Simulation summary

| compound | case | functional | remark | result |
|---|---|---|---|---|
| β-Si$_{3}$N$_{4}$(0001) with surface group densities of 6.0 nm⁻² (OH) and 6.0 nm⁻² (NH) | reaction O-H* + Ru(EtCp)2 → O-Ru(EtCp)* + EtCpH (Ru(EtCp)2 = bis(ethylcyclopentadienyl)ruthenium) at a full inhibitor layer of bis(dimethylamino)dimethylsilane (bound by SiMe2(NMe2)2 + H* → SiC4H12N* + C2H7N; 2.0 per nm²), less one molecule per cell,, cell footprint 1.50 nm², gas pressure set to 10 Pa | transition-state theory on HSE06-D3(BJ)//r2SCAN+rVV10 | not checked against measurements; the slab has a lower form; with estimated vibrations | Arrhenius activation energy for desorption of the gaseous product at 250 °C 1.29 eV; log10 k$_{des}$ (k$_{des}$ in s⁻¹) for the gaseous product at 250 °C 7.3 |
| intermediate in the aqueous cleavage of the Zr-N bond of ZrF3-NHZr(OH)3 (a cluster model of the oxidised surface of a nitride of Zr) by HF with H3O⁺ | 3 further explicit waters, etchant at 1 mol/L, its parts already together, a path on which the metal first binds the new group; at this point: with the bond whole and a new group other than water on the metal | ωB97M-V/SMD//B3LYP-D4 | - | Zr–N(leaving group) Wiberg bond index 0.42; IAO net charge q(Zr) of the central atom 1.90 e; intrinsic atomic orbital (IAO) charge of the departing nitrogen -0.99 e; Wiberg bond order of the new Zr–O bond 0.34 |
| perovskite-type BaTiO$_{3}$ | (001) film, +1% biaxial epitaxial strain, Amm2, a$_{pc}$ ≤ b$_{pc}$ | GGA-PBEsol | the same calculation in PBEsol on the r2SCAN+rVV10 structure missed its lab check | optical dielectric constant ε$_{opt}$ (E ∥ a) 5.77; b-axis optical permittivity 5.77; ε^∞_cc 6.29 |
| bare Ru(0001) | bis(cyclopentadienyl)ruthenium adsorbed, 1.01 nm² cell | optB88-vdW//r2SCAN+rVV10 | not checked against measurements; crowded by its periodic images; the adsorbed molecule has a nearly broken bond | adsorption energy of the intact molecule, negative when bound -2.21 eV |
| a free-standing (100) film of 6 cation layers cut from cubic (fluorite, Fm-3m) CeO2 | bare | r2SCAN+rVV10 | not checked against measurements | layer-averaged bond length for cation layer 1 (layer 1 outermost, both faces averaged) 2.245 Å; layer-averaged bond length for cation layer 2 (layer 1 outermost, both faces averaged) 2.336 Å; layer-averaged bond length for cation layer 3 (layer 1 outermost, both faces averaged) 2.345 Å |
| bimolecular gas-phase exchange IrCl3 + Al(CH3)3 → Ir(CH3)Cl2 + Al(CH3)2Cl | - | r2SCAN-D4//ωB97X-D3(BJ) | not checked against measurements; strong spin-orbit coupling is left out | 298 K reaction enthalpy -161.5 kJ/mol |
| isolated neutral H–Bi diatomic system | zero of energy at infinitely separated atoms, lowest electronic state obtained | scalar-relativistic CCSD(T) | not checked against measurements; lacks spin-orbit coupling, which matters here | interaction energy at a separation of 1.1 Å 6.307 eV; interaction energy at a separation of 1.2 Å 2.842 eV; interaction energy at a separation of 1.3 Å 0.606 eV; interaction energy at a separation of 1.4 Å -0.805 eV; interaction energy at a separation of 1.5 Å -1.657 eV |
| low-cristobalite SiO$_{2}$(101) carrying 4.9 single (non-geminal) silanols per nm² | reaction BuSH → SBu* + H* (by S-H scission, opening one of the surface's Si-O bonds; BuSH = butanethiol), cell footprint 1.63 nm² | r2SCAN+rVV10 | - | length of the new H-O bond in the product 0.97 Å; length of the new S-Si bond in the product 2.17 Å |
| cubic diamond (C) | nearest-neighbor V$_{\mathrm{C}}$–H$_{\mathrm{i}}$ pair, most favourable atomic arrangement for each defect charge | DD-r2SCAN | - | relaxation volume of the defect with charge 0 2.5 Å3; biaxial strain coefficient of the defect formation energy ((001) plane, tensile positive), lowest value over all orientations, charge state 0 -171 meV/%; maximum dE_f/dε over defect orientations for biaxial tensile strain in the (001) plane, charge state 0 -114 meV/%; dE_f/dε for uniaxial stress ∥ [110] (ε > 0 in tension, q = 0, min. over orientations) -94 meV/%; strain derivative of the defect formation energy for uniaxial stress along [110] (tensile strain positive), charge state 0, maximum over defect orientations -32 meV/% |
| clean W(110) surface | O atom (in ClMoO2; bonded to Mo, and to W of the surface) of the adsorbed product of the step MoO2Cl2 → MoO2Cl* + Cl*, at a coverage of 0.88/nm² | r2SCAN on r2SCAN+rVV10 geometries | the product may have lower forms | ground-state partial charge on O from Bader analysis -1.02 e; Q$_{Bader}$ of O (final state, incl. core-hole charge) -0.71 e; ΔN$_{Bader}$ of the adsorbate (core-hole state minus ground state, overestimates charge transfer) 0.83 |
| amorphous InGaZnO4 (cooled at 270 K/ps) | In atom (bonded to 6 O; 2.67 Å from the defect) at interstitial H (charge -1; as a hydroxyl; nearest metals Zn at 2.6 Å, In at 2.7 Å, In at 2.7 Å, In at 2.7 Å and In at 2.9 Å) | LAK on r2SCAN geometries | such values missed their lab check, which had only other elements; a learned potential made the glass; it may ionize in a larger cell; metals trap two of the electrons, and in HSE06 such forms are almost never as stable as charge +1 | QCC C_Q for In-115 268 MHz |
| hydroxylated (-111) surface of monoclinic HfO$_{2}$ with 2.3 terminal OH/nm² and 2.3 bridging OH/nm² | band of the skeletal bend at C bonded to C and three F (mixed with the skeletal bend at Hf bonded to seven O; skeletal bend at C bonded to C and two O; the 4th highest in wavenumber of 4 such; one mode per cell) at the reacting site after the step OH* + CF3COOH → O2CCF3* + H2O, cell covering 1.3 square nanometres | rev-vdW-DF2 | not checked against measurements; the product may have lower forms | per-cell infrared absorption intensity for light polarized normal to the surface 0.0 km/mol |
| BH$_{2}$Cl* dissociation to BHCl* + H* at the (111) surface of molybdenum | - | r2SCAN+rVV10//rev-vdW-DF2 | the same calculation in rev-vdW-DF2 missed its lab check; the barrier may be far too high, as the path may not begin at the reactant's lowest pose; a reactant or product has no intact minimum; further bonds break past the saddle | activation energy from the adsorbed reactant 0.38 eV; TS energy vs. gas-phase reactant -2.42 eV |
| gaseous NHF | name: fluorohydridonitrogen | ωB97X-D3(BJ) | - | net Hirshfeld charge on the N atom -0.07 e; net Hirshfeld charge on the H atom 0.13 e; net Hirshfeld charge on the F atom -0.05 e; Hirshfeld spin on N 0.82; Hirshfeld spin on H 0.04; Hirshfeld spin on F 0.14 |
| zinc-blende Ge$_{0.5}$Si$_{0.5}$ | point defect Ca$_{\mathrm{Si}}$ | HSE | not converged with the cell's size; a charge may not be stable | E(0/1-) - E$_{VBM}$ 0.47 eV; E$_{CBM}$ - E(0/1-) 0.62 eV |
| gaseous InBr3(py) | name: tribromo(pyridine)indium | ωB97X-D3(BJ) | - | net Hirshfeld charge on the In atom 0.45 e; Hirshfeld charge on each Br atom -0.26 e; Hirshfeld charge on the pyridine ligand 0.31 e |
| the (32-52) twin boundary in hcp Hf | - | RPBE | not checked against measurements; a lower structure may exist; the work of separation may be too high; may not be converged; may depend on the cell's size; the boundary is a wide layer | work of separation (W$_{sep}$) 2.82 J/m^2 |
| Si(100)-(2×1), with one OH and one H on each dimer, and every OH on the same side of the row | etch step (*Si)2(*SiH)Si(OH) + HF(g) + HF(g) → (*Si)2(*SiH)SiF + HF(g) + H2O(g) (HF replacing OH, with a second HF as the proton's relay), 1.18 nm² cell | ωB97M-V//r2SCAN+rVV10 | r2SCAN+rVV10 missed its lab check on barriers; a barrierless path may exist; a higher saddle may lie on the way; the saddle covers only a later part of the step | barrier height measured from the adsorbed state 0.42 eV; energy of the transition state relative to the isolated reactants -0.60 eV; overall barrier including desorption (largest rise from any state to a later one) 0.85 eV |
| reaction 3/2 [RhCl(CO)2]2(g) + 11/2 SiH3N(CH3)2(g) → Rh3Si4(s) + 11/2 CH3NCH2(g) + 3/2 SiCl2(g) + 6 CO(g) + 11 H2(g) | - | CCSD(T) with measured sublimation enthalpies and rev-vdW-DF2's formation energy of the solid | - | ΔH$_{r}$ at 298 K 4.08 eV |
| gaseous GaMe2(Me-amd)⁺ | doublet, cation of: (N,N'-dimethylacetamidinato)dimethylgallium | ωB97X-D3(BJ) | - | gallium–carbon distance (centre to ligand) 1.942 Å; gallium–nitrogen distance (centre to ligand) 2.149 Å; θ(C–Ga–C) 139 °; C–Ga–N angle 108 °; θ(N–Ga–N) 60 ° |
| the reaction Si3H8* → SiH3SiH2SiH2* + H* on Si-terminated tetragonal MoSi2(112) | - | RPBE//rev-vdW-DF2 | not checked against measurements | reaction energy at infinite separation of the adsorbed species -1.14 eV |
| substrate-free film of 6 cation layers cut parallel to (10-10) from a wurtzite-type GaN crystal (P63mc) | 2×1 slab model with a 33 Å² cross section, 5 H$_{2}$O added to each of its two faces | PBEsol on r2SCAN+rVV10 geometries | the same calculation in r2SCAN+rVV10 missed its lab check | E$_{surf}$ (mean of both faces, relative to the crystal and free H2O at 0 K) -1.53 J/m^2; average adsorption energy E$_{ads}$ per H$_{2}$O molecule, referenced to the clean slab (negative if favourable) -1.362 eV |
| AlN (wurtzite), Ga content 8.33% and Lu content 8.33% of cation sites | stress-free, Al$_{40}$Ga$_{4}$Lu$_{4}$N$_{48}$ SQS supercell, one configuration | r2SCAN+rVV10 | - | cell volume per cation 21.77 Å3; lattice parameter ratio c/a 1.595; mean internal coordinate u 0.3827 |
| NHN* on Cu(111) | - | RPBE//rev-vdW-DF2 | the same calculation in rev-vdW-DF2 missed its lab check | E$_{form}$ using NH$_{3}$ gas and H$_{2}$ gas as references 3.42 eV |
| gas-phase reaction SiEt(OMe)3 → SiH(OMe)3 + C2H4 | - | transition-state theory on ωB97M(2)//PBE0-D3(BJ) | not checked against measurements | base-10 logarithm of the high-pressure limiting rate constant (in s⁻¹) at 200 °C -27.0; base-10 logarithm of the high-pressure limiting rate constant (in s⁻¹) at 300 °C -20.0; base-10 logarithm of the high-pressure limiting rate constant (in s⁻¹) at 400 °C -15.1 |
| gaseous GaMe(nPr)⁺ | singlet, cation of: methyl(propyl)gallium | ωB97X-D3(BJ) | - | net Hirshfeld charge on the Ga atom 0.80 e; methyl ligand charge (Hirshfeld) 0.05 e; Hirshfeld charge on the propyl ligand 0.16 e |
| short-circuited TiN(111)/Pca2_1-Hf$_{0.5}$Zr$_{0.5}$O$_{2}$(001)/TiN(111) heterostructure with each electrode terminated by its Ti plane | 8 cation planes thick, ordered alloy, rock-salt TiN strained to fit the film, abrupt single-domain model, polarization counted from cubic fluorite, with 1 O added for each outermost cation at its top interface, polarized toward the top interface | RPBE on r2SCAN+rVV10 geometries | not checked against measurements; a band edge is near the Fermi level in r2SCAN+rVV10, so carriers may spill into the film; the reference film became distorted at an interface | change in conduction band offset at the top electrode relative to the stoichiometric interface -0.20 eV |
| bare TiN(100) | reaction RuCp2 → Ru(C5H5)* + C5H5* (RuCp2 = bis(cyclopentadienyl)ruthenium), 1.16 nm² cell, gas at 10 Pa | transition-state theory on rev-vdW-DF2//r2SCAN+rVV10 | this method missed its lab check on sticking probabilities; a structure isn't fully relaxed; with estimated vibrations | log10 of the forward rate constant from the adsorbed state (s⁻¹) at 250 °C -7.8 |
| O dangling bond (backed by one Si) near the interface of SiO2 on the polar faces of 4H-SiC | 3.3 Å into the amorphous SiO2 from interface 1, the Si face, (0001), of 4H-SiC against SiO2, total charge 0, reaction: O-H + H′2 → O-H′ + HH′ | HSE | one path at one site in one model; this method missed its lab check | initial-state energy E$_{IS}$ referenced to the isolated neutral passivated dangling bond and H$_{2}$(g) 0.18 eV; transition-state energy E$_{TS}$ referenced to the isolated neutral passivated dangling bond and H$_{2}$(g) 3.30 eV; FS energy vs. lone neutral passivated center and H$_{2}$(g) 0.12 eV |
| reaction Ir(acac)(CO)2(g) + 1/2 BH3(g) → Ir(s) + 1/2 BH2OC(CH3)(CHC(CH3)(O))(g) + 2 CHCOH(g) + 1/2 CO2(g) | acac: acetylacetonate | r2SCAN+rVV10//rev-vdW-DF2 | this method missed its lab check, putting depositions too far uphill | reaction energy (electronic) 4.26 eV; reaction Gibbs energy at 200 °C with all gaseous species at partial pressures of 1 bar 2.96 eV; reaction Gibbs energy at 300 °C with all gaseous species at partial pressures of 1 bar 2.71 eV; reaction Gibbs energy at 400 °C with all gaseous species at partial pressures of 1 bar 2.46 eV |
| substitutional aluminum on an tungsten site in a-Ru$_{46}$W$_{28}$N$_{26}$ | unweighted average over sites | RPBE on r2SCAN geometries | not checked against measurements; a learned potential made the glass; some hops end in hardly any well; only 1 site gave a value; sites were chosen for an easy hop of the host's atom | activation barrier for a jump into an adjacent vacant W site 0.54 eV; ΔQ relative to W self-diffusion (ΔE$_{m}$ − E$_{b}$, vacancy mechanism, E$_{b}$ > 0 for attraction) -0.93 eV |
| Sn at the Σ3 (112)[1-10] symmetric tilt grain boundary in fcc Rh | one solute atom per 0.71 nm² | GGA-PBEsol | only its sign in r2SCAN was checked against measurements | solute-induced change in the work of separation per solute atom in the Rice-Wang model, lowest-energy site on either fracture surface (negative = embrittling) -1.47 eV |